Sb_n cluster (n = 3) on silylated α-cristobalite SiO2(101) (OSiMe3 coverage 2.4 nm⁻², OH coverage 2.4 nm⁻²), lowest in energy among the flat-lying isomers | r²SCAN+rVV10 (remark: the flat form isn't level) | minimum intra-cluster Sb-Sb bond length: 2.70 Å | distance to the nearest surface H atom: 3.18 Å | total Bader charge of the cluster: 0.06 e | Hirshfeld-partitioned net spin moment on the supported cluster: 0.9 μ_B | energy to detach the cluster from the support with its shape held frozen (positive if bound): 0.37 eV